First-principles data

According to DFT (PBEsol), TiIr₃O₈ (space group R-3) has a density of electronic states g(E) within roughly 0.4 eV on either side of the Fermi level of 0.452 states/eV per atom.
According to rSCAN, hexagonal ZrP (space group P63/mmc) has a density of electronic states g(E) within roughly 0.4 eV on either side of the Fermi level of 0.312 states/eV per atom.
According to MS-PBEl, a neutral vacancy on the W sublattice in Ta₂WN₃ (space group P-6m2) (24-atom cell) has a density of electronic states g(E) within roughly 0.4 eV on either side of the Fermi level of 0.271 states/eV per atom.
At the HSE06 hybrid DFT level, Sr substituting for Ca (8-fold site) in Ca3RhZn3 (space group P-1) (1 in 12) shows a density of electronic states g(E) within roughly 0.4 eV on either side of the Fermi level of 0.495 states/eV per atom.
At the DFT-LDA level, a neutral Ge-on-Pd antisite in SrPdRhGe2 (space group I-4m2) (25-atom cell) shows a density of electronic states g(E) within roughly 0.4 eV on either side of the Fermi level of 0.541 states/eV per atom.
At the r2SCAN+D3(BJ)+SOC level, a neutral Zn vacancy (site 2 of 3) in Sr2Au3Zn4Sn (space group P-4m2) (30-atom cell) shows a density of electronic states g(E) within roughly 0.4 eV on either side of the Fermi level of 0.394 states/eV per atom.
According to r2SCAN+SOC, a W atom occupying a Nb lattice site in A15 Nb₃Pt (space group Pm-3n) (1 in 24) has a density of electronic states g(E) within roughly 0.4 eV on either side of the Fermi level of 1.026 states/eV per atom.
According to DFT (PBEsol), a neutral vacancy on the Ge sublattice in ordered Ti₅Ge₁.₅Si₁.₅ (space group P-62m) (32-atom cell) has a density of electronic states g(E) within roughly 0.4 eV on either side of the Fermi level of 0.841 states/eV per atom.
According to r2SCAN+SOC, La₂IrGe₃ (space group P6/mmm) has a density of electronic states g(E) within roughly 0.4 eV on either side of the Fermi level of 0.411 states/eV per atom.
According to r2SCAN meta-GGA, Te substituting for S (site 2 of 2) in HfZr3S6 (space group C2/m) (1 in 18) (remark: doubtful: the cells may differ in a second way, such as a distortion that only some of them made, so their differences needn't come from the stated change) has a density of electronic states g(E) within roughly 0.4 eV on either side of the Fermi level of 0.339 states/eV per atom.
At the HSE12s level, Ti substituting for V in Sc3VRu4 (space group R-3m) (1 in 4) shows a density of electronic states g(E) within roughly 0.4 eV on either side of the Fermi level of 0.430 states/eV per atom.
At the HSE06 hybrid DFT level, a neutral Sc self-interstitial in Sc₃O (space group P6₃/mcm) (24-atom cell) shows a density of electronic states g(E) within roughly 0.4 eV on either side of the Fermi level of 0.603 states/eV per atom.
At the r2SCAN meta-GGA level, Fe substituting for Co in Ti4Co (space group I4/m) (1 in 5) shows a density of electronic states g(E) within roughly 0.4 eV on either side of the Fermi level of 1.204 states/eV per atom.
At the optPBE-vdW level, Mn₈FeNi₃As₄ (space group P-43m) shows a density of electronic states g(E) within roughly 0.4 eV on either side of the Fermi level of 0.885 states/eV per atom, a spin polarisation of the electronic states near the Fermi level of 22.20 % and a maximum site-projected spin moment of 2.781 μ_B.
At the HISS level, Pd₂AuIn (space group P4/mmm) shows a density of electronic states g(E) within roughly 0.4 eV on either side of the Fermi level of 0.168 states/eV per atom.
According to BEEF-vdW, an Ag atom occupying an Ir lattice site (4-fold site) in La₂Ir₃CuP₄ (space group C222) (1 in 9) has a density of electronic states g(E) within roughly 0.4 eV on either side of the Fermi level of 0.366 states/eV per atom.
According to HISS, a neutral Hf-on-Sn antisite in Hf6RhSn2 (space group P-62m) (27-atom cell) has a density of electronic states g(E) within roughly 0.4 eV on either side of the Fermi level of 0.585 states/eV per atom.
According to AM05, Sr₃Ca₃Zn₄Ga₂ (space group P3m1) has a density of electronic states g(E) within roughly 0.4 eV on either side of the Fermi level of 0.592 states/eV per atom.
According to rev-vdW-DF2, a neutral vacancy on the La sublattice in LaMnRuP₂ (space group I-4m2) (25-atom cell) has a density of electronic states g(E) within roughly 0.4 eV on either side of the Fermi level of 0.754 states/eV per atom.
At the TM level, Ca3Rh (space group Pnma) shows a density of electronic states g(E) within roughly 0.4 eV on either side of the Fermi level of 0.582 states/eV per atom.
At the MS-PBEl level, Au substituting for Ni in L12 Ni3Ge (space group Pm-3m) (16.7% Au) shows a density of electronic states g(E) within roughly 0.4 eV on either side of the Fermi level of 0.592 states/eV per atom.
At the DFT (PBEsol) level, LaMoO₄ (space group C2/c) shows a density of electronic states g(E) within roughly 0.4 eV on either side of the Fermi level of 0.362 states/eV per atom, a spin polarisation of the electronic states near the Fermi level of 62.72 % and a maximum site-projected spin moment of 0.487 μ_B.
At the DFT (PBEsol) level, neutral antisite Se on the Ag sublattice (site 1 of 2) in MgAg₂TeSe₄ (space group Imma) (32-atom cell) (remark: doubtful) shows a density of electronic states g(E) within roughly 0.4 eV on either side of the Fermi level of 0.317 states/eV per atom.
At the DFT-LDA level, TiFe₆Sn₆ (space group P6/mmm) (remark: not the ground state) shows a density of electronic states g(E) within roughly 0.4 eV on either side of the Fermi level of 0.774 states/eV per atom, a spin polarisation of the electronic states near the Fermi level of -33.03 % and a maximum site-projected spin moment of 2.432 μ_B.
At the r2SCAN+SOC level, ordered Mg₀.₅Zn₂.₅Au (space group C2/m) shows a density of electronic states g(E) within roughly 0.4 eV on either side of the Fermi level of 0.259 states/eV per atom.
According to HSE06 hybrid DFT, Pt2Cu2Al (space group R-3m) has a density of electronic states g(E) within roughly 0.4 eV on either side of the Fermi level of 0.425 states/eV per atom.
According to optB88-vdW, Ta₂Sn₂S₇Se (space group P3m1) has a density of electronic states g(E) within roughly 0.4 eV on either side of the Fermi level of 0.307 states/eV per atom.
According to r2SCAN meta-GGA, MnPd₄Cu₃ (space group P4/mmm) (remark: not the ground state) has a density of electronic states g(E) within roughly 0.4 eV on either side of the Fermi level of 0.358 states/eV per atom, a spin polarisation of the electronic states near the Fermi level of -0.43 % and a maximum site-projected spin moment of 4.226 μ_B.
At the vdW-DF3-opt2 level, La substituting for Zr in ZrS (space group P4/nmm) (1 in 16) shows a density of electronic states g(E) within roughly 0.4 eV on either side of the Fermi level of 0.600 states/eV per atom.
According to r2SCAN meta-GGA, a Lu atom occupying a Sc lattice site in ScCo₄Sb₂ (space group P4₂/mnm) (1 in 4) has a density of electronic states g(E) within roughly 0.4 eV on either side of the Fermi level of 0.633 states/eV per atom, a spin polarisation of the electronic states near the Fermi level of -52.09 %, a total spin moment m_s of the cell of 24.47 μ_B and a maximum site-projected spin moment of 1.660 μ_B.
According to r2SCAN+rVV10, Sr2Pd3AuGa4 (space group P-4m2) has a density of electronic states g(E) within roughly 0.4 eV on either side of the Fermi level of 0.476 states/eV per atom.
According to HSE06 hybrid DFT, an As atom occupying a Si lattice site (6-fold site) in Zr₂Ni₁₂Si₇ (space group P-3) (1 in 14) has a density of electronic states g(E) within roughly 0.4 eV on either side of the Fermi level of 0.359 states/eV per atom.